First-principles data

crystal & symmetry & system & theory & remark & result \\
\hline
amorphous In-Zn oxide (In:Zn = 5:1) & - & In atom (bonded to 7 O; 3.62 Å from the defect) at an O vacancy (charge 0; the missing O was bonded to 3 In and 1 Zn; nearest metals In at 2.0 Å, In at 2.2 Å, In at 2.5 Å, Zn at 3.3 Å and In at 3.5 Å) & r2SCAN & such values missed their lab check, which had only other elements; a learned potential made the glass; it may ionize in a larger cell; the sign means little, as η is near 1 & quadrupole coupling C_Q of ¹¹⁵In 176 MHz; field-gradient asymmetry η 0.91 \\
β-Si3N4(0001) with 6.0 NH2 and 6.0 NH per nm² & - & reaction N-H* + ZnMe2 → N-ZnMe* + CH4 (first ligand exchange), 1.50 nm² cell & transition-state theory on HSE06-D3(BJ)//r2SCAN+rVV10 with a ωB97M-V cluster correction & r2SCAN+rVV10 missed its lab check on barriers & log10 of the rate of crossing the barrier in s⁻¹ (from the gas at 1 Torr, per free site, 100 °C) -10.0; log10 of the rate of crossing the barrier in s⁻¹ (from the gas at 1 Torr, per free site, 200 °C) -7.6; log10 of the rate of crossing the barrier in s⁻¹ (from the gas at 1 Torr, per free site, 300 °C) -6.1; log10 of the rate of crossing the barrier in s⁻¹ (from the gas at 1 Torr, per free site, 400 °C) -5.0; log10 of the rate constant of crossing the barrier in s⁻¹ (from the adsorbed state, 100 °C) -6.2; log10 of the rate constant of crossing the barrier in s⁻¹ (from the adsorbed state, 200 °C) -2.3 \\
amorphous In-Ga oxide (In:Ga = 1:5) & - & O atom (bonded to 1 In and 2 Ga; 3.37 Å from the defect) at interstitial H (charge +1; as a hydroxyl; nearest metals Ga at 2.4 Å, Ga at 2.5 Å, Ga at 2.6 Å, In at 2.8 Å and Ga at 2.8 Å) & r2SCAN & such values missed their lab check; a learned potential made the glass & quadrupole coupling C_Q of ¹⁷O -4.83 MHz; field-gradient asymmetry η 0.72 \\
NiSi & Pnma & free-standing 1.11 nm thick (001) film, 16 atomic layers, both faces Si-terminated and cut 0.59 Å above the next Ni layer, with 5.9 N atoms/nm² adsorbed in an ordered layer on the top face, 300 K, current along [010], by projection on atomic spheres & r2SCAN & - & share of the ballistic conductance (on the adsorbed N) 6.4 %; share of the ballistic conductance (layer 1 from the top, Si) 3.5 %; share of the ballistic conductance (layer 2 from the top, Ni) 14.7 %; share of the ballistic conductance (layer 3 from the top, Ni) 11.8 %; share of the ballistic conductance (layer 4 from the top, Si) 2.0 %; share of the ballistic conductance (layer 5 from the top, Si) 1.8 % \\
the aqueous oxidation of the Ge-Si bond of GeH(SiH3)(OH)-SiH3 (a cluster model of SiGe) by H2O2 with F⁻ & - & 3 further explicit waters, etchant at 1 mol/L, its parts already together, multistep oxidation & PBE0-D3(BJ)/SMD//B3LYP-D4 & this method missed its lab check; ωB97M-V's barriers for Ge and SiGe are far above those from measured etch rates & Gibbs energy barrier at 25 °C (largest rise from the reactants or any minimum reached first) 82.9 kJ/mol; log10 of the Eyring rate per bond in s⁻¹ (25 °C, 1 mol/L of preassociated etchant) -1.7 \\
polar orthorhombic ZrO$_{2}$ (space group 29) with cation-site Gd at 12.5% and compensating O vacancies on 3.12% of the O sublattice & - & lattice-matched to the polar phase's (001) plane under +2% biaxial strain, own minimum-energy orientation, cation disorder from a single Zr$_{28}$Gd$_{4}$O$_{62}$ SQS & r2SCAN+rVV10 & - & volume per cation site 35.56 Å³; mean in-plane stress (positive if tensile) 4.7 GPa \\
bixbyite In$_{2}$O$_{3}$ & - & complex of a tin substitutional on indium and an oxygen self-interstitial (Sn$_{In}$–O$_{i}$), charge +1, C1 symmetry, further mode above the host's phonon bands: the only one, largest on an O with 1 Sn and 3 In as neighbours & r2SCAN & - & harmonic wavenumber 663 cm-1 \\
uncovered (110) face of tungsten & - & C atom (bonded to 3 H and C) of intact adsorbed BuNH2, surface coverage 0.88 nm⁻² & r2SCAN ΔSCF on r2SCAN+rVV10 geometries & its lab check passed, but had no case like this; the hole is probably overscreened in this small cell & core-level C 1s binding energy (from the Fermi level, calibrated to one measured line) 284.86 eV \\
gaseous GaMeBr2 & - & name: dibromo(methyl)gallium & binary-encounter-Bethe (BEB) theory on G0W0 levels//ωB97X-D3(BJ) & this method missed its lab check & peak total electron-impact ionization cross section 14.4 Å² \\
reaction Rh(CH2CHCH2)(CO)2* → Rh(CH2CHCH2)(CO)* + CO* on Si-terminated MnP-type RhSi(011) (axes b < a < c) precovered with 20.2 Rh per nm² & - & cell cross-section 1.58 nm^2 & harmonic transition-state theory on rev-vdW-DF2 & this method missed its lab check on clean surfaces' barriers; an adsorbed state may be short-lived; it may split as it lands; the surface itself rearranges; may be too fast, as any rise to the separated fragments isn't counted & log10 of the forward rate constant in s⁻¹ (200 °C) 11.9; log10 of the forward rate constant in s⁻¹ (300 °C) 12.2; log10 of the forward rate constant in s⁻¹ (400 °C) 12.5 \\
rhombohedral perovskite AlLaO$_{3}$ & - & aluminum vacancy defect (Vac$_{Al}$), net magnetization 1 μB (q = -2), 0 μB (q = -3) & HISS & one charge is never the lowest (negative U); from an extrapolated curve; such barriers missed their lab check, and real ones can be far lower & Marcus capture barrier (electron capture at charge -2) 1.95 eV; classical capture barrier from the configuration-coordinate curves (hole capture at charge -3) 0.00 eV; Marcus capture barrier (hole capture at charge -3) 0.00 eV \\
CoSi2 & Fm-3m & cleavage on the (210) plane, fluorite-type structure, cut between atomic planes 0.59 Å apart, with Co outermost on one side and Si on the other & r2SCAN & r2SCAN probably overstates the clean faces' magnetism & largest atomic magnetic moment (at a rigid opening of 1.9 Å) 0.62 μB; largest atomic magnetic moment (at a rigid opening of 2.6 Å) 0.87 μB; largest atomic magnetic moment (at a rigid opening of 3.6 Å) 0.84 μB; largest atomic magnetic moment (rigidly separated, far apart) 0.83 μB \\
amorphous In-Ga-Zn oxide (In:Ga:Zn = 1:4:1) & - & O atom (bonded to 1 In, 1 Ga and 1 Zn; 2.90 Å from the defect) at interstitial H (charge -1; as H on metal; nearest metals Ga at 1.7 Å, Zn at 1.9 Å, Ga at 2.5 Å, Ga at 2.6 Å and Ga at 3.2 Å) & r2SCAN & not checked against measurements; a learned potential made the glass; usually not the lowest form at this charge; without the cell's charged background, about 0.2 eV higher per unit of positive charge; with the core hole its sign may differ & initial-state O 1s binding-energy shift (relative to its element's mean in the defect-free film) -0.67 eV; initial-state O 1s binding-energy shift (relative to the same atom without the defect) -0.18 eV \\
orthorhombic Ni$_{2}$Si & Pnma & gallium substitutional on nickel (Ga$_{Ni}$), lowest-energy inequivalent site & PBEsol on r2SCAN geometries & not checked against measurements & solution energy (against bulk Ga and bulk Ni) 1.57 eV \\
the second intermediate in the aqueous cleavage of the Hf-N bond of HfF3-NHHf(OH)3 (a cluster model of the oxidised surface of a nitride of Hf) by H2O2 (keeping its O-O bond) & - & 3 further explicit waters, etchant at 1 mol/L, a path on which the metal first binds the new group; at this point: with the bond whole and a new group other than water on the metal & ωB97M-V/SMD//B3LYP-D4 & - & Hf-N Wiberg bond order (bond to the leaving group) 0.45; intrinsic atomic orbital charge on the central Hf 1.79 e; intrinsic atomic orbital charge on the leaving N -1.00 e \\
cubic TiN & Fm$\bar{3}$m & cleavage fracture on a (100) plane decorated with P_N substitutional defects, 1 P per 4 primitive 2D cells (2.79 nm⁻²), neutral cell, cleavage plane between layers 2.12 Å apart, both faces expose Ti and N & r2SCAN & - & rigid separation energy (at a rigid opening of 2.2 Å) 2.791 J/m²; rigid separation energy (rigidly separated, far apart) 3.073 J/m² \\
B3 AlAs & - & carbon substitutional on arsenic (C$_{As}$), charge -1, Td symmetry, local vibrational mode: the highest of 4, 3-fold degenerate & RPBE at r2SCAN's lattice & - & harmonic wavenumber (64-site cell, one k-point) 611 cm-1 \\
germanium at the coincidence-lattice interface of rhodium (111) with the nitrogen-terminated (111) face of TiN & - & one solute per 1.00 nm² of interface, lattice-matched at 16:13 surface cells with a 13.9° twist, mismatch strain of -0.4% and -0.4% taken up by TiN & r2SCAN & not checked against measurements; an idealized interface, with no sites tried inside the TiN; the host has moments that may be an artifact & free-surface segregation energy from a substitutional site in bulk Rh (negative if bound) (solute on the TiN fracture surface) -0.59 eV \\
the aqueous cleavage of the Si-N bond of Si(NH2)3-N(SiH3)2 (a cluster model of silicon nitride) by water (helped by H3PO4) & - & 3 further explicit waters, etchant at 1 mol/L, associative path & r2SCAN-D4/SMD//B3LYP-D4 & this method missed its lab check; the change with temperature is unreliable; probably overstates the barrier, as another protonated group would leave first; another of the molecules may react from a side branch more easily; ωB97M-V's Si-N barriers are far below those from measured etch rates & log10 of the Eyring rate per bond in s⁻¹ (80 °C, 1 mol/L of etchant) 3.9; log10 of the Eyring rate per bond in s⁻¹ (160 °C, 1 mol/L of etchant) 5.5 \\
amorphous multicomponent oxide with In, Ga and Zn cations in a mole ratio of 3:2:1 & - & O atom (bonded to 1 In, 2 Ga and 1 Zn; 2.28 Å from the defect) at an O vacancy holding one H (charge +1; as H on metal; the missing O was bonded to 1 In, 2 Ga and 1 Zn; nearest metals Ga at 1.8 Å, In at 2.0 Å, Ga at 2.6 Å, Zn at 3.1 Å and Ga at 3.2 Å) & LAK on r2SCAN geometries & such values missed their lab check; a learned potential made the glass & quadrupole coupling C_Q of ¹⁷O 1.98 MHz \\
H atom transfer from adsorbed CH$_{2}$CHCHCH$_{2}$ to the Al-terminated Ni$_{2}$Al$_{3}$(10$\bar{1}$1) surface, leaving CH$_{2}$CHCHCH* & - & - & harmonic transition-state theory on rev-vdW-DF2 & this method missed its lab check on barriers & log10 of the forward rate constant in s⁻¹ (200 °C) -4.3; log10 of the forward rate constant in s⁻¹ (300 °C) -1.2; log10 of the forward rate constant in s⁻¹ (400 °C) 1.0; log10 of the backward rate constant in s⁻¹ (300 °C, per site at unit coverages) 1.6; log10 of the reaction probability per collision from the gas (300 °C) 0.0 \\
Si on Ga's site with added H near the interface of Si3N4 on the polar faces of Al0.25Ga0.75N & - & 3.2 Å into the Al0.25Ga0.75N from interface 1, the metal face, (0001), of Al0.25Ga0.75N against Si3N4 & r2SCAN & one site in one model; the passivant doesn't stay bonded at the defect; not checked against measurements & binding energy (positive if bound) relative to interstitial H 5.8 Å into the Al0.25Ga0.75N (Fermi level at the VBM of Al0.25Ga0.75N) -0.54 eV; binding energy (positive if bound) relative to interstitial H 5.8 Å into the Al0.25Ga0.75N (Fermi level at mid-gap of Al0.25Ga0.75N) -0.54 eV \\
wurtzite GaN & P6$_{3}$mc & complex of a sulfur substitutional on nitrogen and a zinc substitutional on gallium (S$_{N}$–Zn$_{Ga}$), charge 0, Cs symmetry, local vibrational mode: the 2nd highest of 3, in a phonon gap & RPBE at r2SCAN's lattice & its lab check passed, but had no case like this & harmonic wavenumber 409 cm-1 \\
interstitial S in the Pd(111) subsurface & - & 1.7 sulfur atoms per nm², in the most stable of the sites lying up to 2.15 Å under the surface & rev-vdW-DF2 & a host atom moved far off its site & vibrational frequency of S in the fixed host (lowest of three modes) 246 cm⁻¹; vibrational frequency of S in the fixed host (middle of three modes) 284 cm⁻¹; vibrational frequency of S in the fixed host (highest of three modes) 383 cm⁻¹ \\